First-principles data

Task: estimate the r²SCAN+rVV10 result for the reaction Si3H8(g) + H* → SiH3* + Si2H6(g) (exchange with a surface group; the molecule's Si atom gives one of its own H atoms to the leaving group, and takes the surface's) at a surface Si atom on H-covered Si(001)-2×1, strained by −1.5% in its plane (2.29 nm² simulation cell) (remark: not checked against measurements; a higher saddle may lie on the way).
Answer: activation barrier relative to the adsorbed state 1.95 eV, transition-state energy relative to the separated reactants 1.54 eV, reverse activation energy from the adsorbed products 2.05 eV and ΔE‡_overall, largest rise from any state to a subsequent one, desorption step included 1.95 eV

Q: What does r²SCAN+rVV10 give for the etch step (*O)SiF3 + H2(g) → *OH + SiHF3(g) (H2 breaking the last Si-O back bond; once the site has reacted with 1 HF) on hydroxylated α-quartz SiO₂(0001) (9.7 geminal silanols/nm²) (lateral cell size: 1.44 nm²) (remark: this method missed its lab check on barriers)?
A: The activation barrier relative to the adsorbed reactants is 2.17 eV, the transition-state energy relative to the separated reactants is 2.07 eV and the reverse activation energy relative to the adsorbed products is 1.36 eV.

Q: What does rev-vdW-DF2//r²SCAN+rVV10 give for the reaction Cl* + H* → HCl(g) (recombinative desorption) at the two atoms of one dimer (Si-Cl and Ge-H) on otherwise H-covered Si0.5Ge0.5(001)-2×1, strained to the lattice of Si (−2.0%) (2.36 nm² cell) (remark: r2SCAN+rVV10 missed its lab check on barriers; no saddle was found; one random arrangement of the alloy)?
A: The activation barrier is 2.24 eV.

Task: estimate the HSE06-D3(BJ)//r²SCAN+rVV10 result for the reaction C2H2N3* + H2 → triazole + H* at a full inhibitor layer of 1,2,4-triazole (bound by triazole + NH2* → C2H2N3* + NH3; 3.4 per nm²) on amorphous Si3N4 with 4.3 NH2 and 4.3 NH per nm² (1.16 nm² cell) (remark: r2SCAN+rVV10 missed its lab check on layers' densities and losses; its edge-sharing tetrahedra may be unusually reactive; one patch of a glass that a learned potential made; the slab has a lower form).
Answer: activation energy from the adsorbed state 3.20 eV, transition-state energy relative to the separated reactants 3.08 eV and reaction energy from the separated reactants to the separated products 0.88 eV